Calculated properties

CF$_5$NS [Pnma, #62] | r2SCAN+rVV10 | density 2.40 g/cm3 | energy relative to competing phases 445 meV atom⁻¹ | energy of cohesion 3.62 eV atom⁻¹
Gd2SnSe5 [Pbam] | r²SCAN | density 7.02 g/cm3 | energy relative to competing phases 20 meV atom⁻¹ | energy of cohesion 4.47 eV atom⁻¹
Tm5URu6 [Immm] | r²SCAN | density 12.61 g/cm3 | energy relative to competing phases -92 meV atom⁻¹ | D(E$_F$) 0.45 per eV per atom
CoPd$_2$Pt$_2$ [I4/mmm, #139] | r²SCAN | density 15.30 g/cm3 | energy relative to competing phases -2 meV atom⁻¹ | energy of cohesion 4.97 eV atom⁻¹ | D(E$_F$) 0.89 per eV per atom
Ru$_3$Ta [P$\bar{6}$m2, #187] | r²SCAN | density 13.73 g/cm3 | energy relative to competing phases 311 meV atom⁻¹ | energy of cohesion 6.67 eV atom⁻¹ | D(E$_F$) 0.95 per eV per atom
Ba$_{12}$In$_3$O$_4$ [Im$\bar{3}$, #204] | r2SCAN+rVV10 | density 5.19 g/cm3 | energy relative to competing phases 20 meV atom⁻¹ | energy of cohesion 3.84 eV atom⁻¹ | D(E$_F$) 0.55 per eV per atom
Mo$_9$O$_{26}$ [P2/c, #13] | r2SCAN+U | density 4.24 g/cm3 | energy relative to competing phases -1 meV atom⁻¹
Cu2CdSiSe2S2 [C2] | r²SCAN | density 4.93 g/cm3 | energy relative to competing phases 12 meV atom⁻¹ | energy of cohesion 3.61 eV atom⁻¹
Ba$_2$Sn$_3$Zn [Fmmm, #69] | r²SCAN | density 5.74 g/cm3 | energy relative to competing phases 27 meV atom⁻¹ | energy of cohesion 3.20 eV atom⁻¹ | D(E$_F$) 0.45 per eV per atom
Au$_2$Bi$_2$Ca$_3$ [Immm, #71] | r2SCAN+rVV10 | density 7.86 g/cm3 | energy relative to competing phases 98 meV atom⁻¹ | energy of cohesion 3.54 eV atom⁻¹ | D(E$_F$) 0.39 per eV per atom
chalcopyrite Sb$_2$SiZn | r2SCAN+rVV10 | density 5.16 g/cm3 | energy relative to competing phases 40 meV atom⁻¹ | energy of cohesion 3.02 eV atom⁻¹
NaSb [P2$_1$/c, #14] | r2SCAN+rVV10 | density 4.12 g/cm3 | energy relative to competing phases -30 meV atom⁻¹ | energy of cohesion 2.40 eV atom⁻¹; vs expt.: density 4.03 g/cm³ (X-ray)